Calculations on NiSbO4 [I41md] with PBEsol+DMFT yield a largest lasting moment of a d shell in the paramagnet of 0.822 μB, a largest instantaneous moment of a d shell of 1.418 μB and a mass enhancement of the quasiparticles of 3.154.

With r2SCAN, we obtain for SrGeBr6 [Fm-3m, no. 225] a mean electron mass of 0.35 electron masses.